Simulation summary

| compound | space group | functional | result |
|---|---|---|---|
| ZrV4Ru5 | P4/mmm | r2SCAN | magnetic moment 0.00 Bohr magnetons per atom |
| Sc2MgPd | P4/mmm, #123 | r2SCAN | electric field gradient (EFG) V_zz at scandium nuclei 1.61 ×10²¹ V/m²; Sc quadrupolar asymmetry parameter η_Q 0.29; magnitude of C_Q(Sc) 8.56 MHz; max. NQR freq. (Sc) 1.82 MHz; electric field gradient (EFG) V_zz at magnesium nuclei -0.93 ×10²¹ V/m²; Mg quadrupolar asymmetry parameter η_Q 0.00 |
| WSe6ICl6 | P-1, #2 | r2SCAN+U+rVV10 | average W Bader charge 2.37 e; average Se Bader charge 0.12 e; average I Bader charge 0.15 e; average Cl Bader charge -0.54 e |
| SrIr2O6 | P-31m, #162 | HSE06 | largest absolute integrated magnetization in any Ir atomic sphere 0.82 μB; largest absolute integrated magnetization in any O atomic sphere 0.26 μB |
| Cr2GaN | P6_3/mmc, #194 | r2SCAN | average Bader volume per Cr atom 9.9 Å³; average Bader volume per Ga atom 16.9 Å³; average Bader volume per N atom 9.7 Å³ |
| Sc3IrCu2Al3 | P-62m | r2SCAN | C_abs/V of a small sphere in water (400–700 nm) 20 μm²/μm³; C_abs/V of a small sphere in water (700–1350 nm) 7.9 μm²/μm³ |
| orthorhombic MnFeP | Pnma | r2SCAN | shear elastic modulus 109 GPa; E 274 GPa; Poisson's ratio ν 0.26; volumetric mass density 6.78 g/cm³; bulk modulus −V(∂P/∂V) 184 GPa; A^U 0.21 |
| ZrNbO4F | P2221 | r2SCAN | per-atom electron population of the occupied Zr(4d) states 1.6; occupied Zr 4d band center relative to the valence band maximum -3.80 eV; per-atom electron population of the occupied Nb(4d) states 2.5; occupied Nb 4d band center relative to the valence band maximum -3.49 eV; per-atom electron population of the occupied O(2p) states 4.8; occupied O 2p band center relative to the valence band maximum -2.26 eV |
| Ni9Ga2Ge | P4/mmm, #123 | r2SCAN | hyperbolic bandwidth 0.00 eV; mean imaginary part of the interband dielectric function from 800 to 2500 nm 65 |
| nickel(II) sulfate | Cmcm, #63 | r2SCAN+U | 44 component of the elastic stiffness tensor in Voigt notation 60.6 GPa; 55 component of the elastic stiffness tensor in Voigt notation 70.9 GPa; 66 component of the elastic stiffness tensor in Voigt notation 53.6 GPa |
| YMg3Pd12 | P4/mmm | r2SCAN | average Y Bader charge 1.74 e; average Mg Bader charge 1.62 e; average Pd Bader charge -0.55 e |
| BaCeN2 | P6_3/mmc, #194 | r2SCAN | per-atom electron population of the occupied Ba(5p) states 5.9; occupied Ba 5p band center relative to the valence band maximum -12.57 eV; per-atom electron population of the occupied Ce(5d) states 1.8; occupied Ce 5d band center relative to the valence band maximum -2.04 eV; per-atom electron population of the occupied Ce(4f) states 0.9; occupied Ce 4f band center relative to the valence band maximum -0.85 eV |
| CaCu6Sb4 | P-6, #174 | r2SCAN | formation energy from the elements -0.10 eV/atom |
| La6SnP4 | Cmcm | r2SCAN+rVV10 | formation energy from the elements -1.54 eV/atom |
| Na2CuZnF8 | Cmmm, #65 | r2SCAN | magnetic moment 0.08 Bohr magnetons per atom |
| BaAg6Sb2 | P4/mmm, #123 | r2SCAN | density of states at the Fermi energy 0.24 per eV per atom |